compound	system	functional	remark	E_seg^FS (substitutional site in bulk Ru → most stable site on either fracture surface, negative = bound) [eV]
Cl at the (20-21)[1-210] symmetric tilt grain boundary in hcp Ru	one solute atom per 0.72 nm²	r2SCAN meta-GGA	not checked against measurements; the host has moments that may be an artifact	-6.55